First-principles data

formula, case, theory, length of the new O-H bond in the product [Å]
"OH-covered SiO2 (0001) surface (α-quartz model) with 9.7 silanediol-type hydroxyls per nm², counted as OH", "etch step (*O)Si(OH)3 + HCOOH(g) → *OH + Si(OCHO)(OH)3(g) (HCOOH breaking the last Si-O back bond; once the site has reacted with 1 H2O), lateral cell area of 1.44 nm²", r2SCAN+rVV10, 0.98